[r2SCAN+rVV10] thiophene adsorbed on bare CoSi2(111), ending in a Si-Co-Si trilayer, coverage 0.91 per nm², intact: shortest bond from adsorbate S to surface Co = 2.23 Å, shortest bond from adsorbate C to surface Si = 1.97 Å, largest change in S-C bond length on adsorption = 0.136 Å, largest change in C-C bond length on adsorption = 0.115 Å, largest change in C-H bond length on adsorption = 0.014 Å
[rev-vdW-DF2] reaction Rh(MeCp)* → Rh(cyclo[C(CH2)CHCHCHCH])* + H* on Rh(111) (remark: this method puts whole depositions too far uphill): reaction energy (each species adsorbed separately) = -0.25 eV
[HSE06 ΔSCF on r2SCAN+rVV10 geometries] amorphous HfO2 surface at a coverage of 6.7 OH per nm², surface O atom (bonded to 2 H and Hf; donating an H bond to Cl, donating an H bond to O; 1.2 Å below the adsorbate-free surface's top heavy atom) beside intact adsorbed AlCl3, coverage 0.84 per nm² (remark: its lab check passed, but had no case like this; one small patch, and a learned potential made the glass; a bond of the surface opens): core-level O 1s binding energy (from the vacuum level of the adsorbate-free surface, calibrated to one measured line) = 537.69 eV, core-level O 1s binding-energy shift (relative to the substrate's own line) = 3.34 eV
[optB88-vdW//rev-vdW-DF2] cyclo[CH2CHCHCHCHCH] on the Si termination of tetragonal WSi2(112) (remark: the same calculation in rev-vdW-DF2 missed its lab check): formation energy (against CH4(g) and H2(g)) = 4.96 eV
[r2SCAN] non-crystalline In–Ga–Zn oxide with [In]:[Ga]:[Zn] = 1:3:2, O atom (bonded to 1 In, 1 Ga and 2 Zn at 1.82 to 2.17 Å), defect-free, quenched sample 2 (remark: such values missed their lab check; a learned potential made the glass): quadrupole coupling C_Q of ¹⁷O = -3.15 MHz, field-gradient asymmetry η = 0.35
[r2SCAN+rVV10] beryllium-doped ZrO2 in the polar Pca2_1 phase, Be on 3.12% of cation sites with compensating V_O on 1.56% of O sites, (001) film at 0% biaxial strain, one quasi-random Zr31BeO63 cell: volume per cation site = 33.94 Å³, mean polar displacement of the anions from their fluorite sites = 0.262 Å, mean in-plane stress (positive if tensile) = 0.0 GPa
[r2SCAN+rVV10] phosphosilicate glass with one P to eight Si (modelled as Si32P4O74), reaction Si-O + H2O → Si-OH + H-O of one molecule with one Si-O bond, at one 1.62 Å bond picked for a low transition state, with the attacked Si bonded to 4 O, and the leaving O to 2 Si at an angle of 132° to the bond, at the transition state (remark: the glass is a bond-switching model): Bader charge of the attacked Si = 3.26 e, Bader charge of the leaving O = -1.54 e, Bader charge of the molecule's O = -1.44 e, Bader charge of the transferred H = 0.67 e
[PBEsol] Mo self-diffusion along the coincidence interface of Mo(110) with Ti(0001), matched at 15:14 surface cells, rotated by 0.4°, Ti strained by 1.4% and -0.6% (remark: the same calculation in r2SCAN missed its lab check; an idealized interface; metastable, as the host can rebuild around the defect): migration barrier of the Mo vacancy (along [-111]) = 1.27 eV, migration barrier of the Mo vacancy (along [1-12]) = 0.99 eV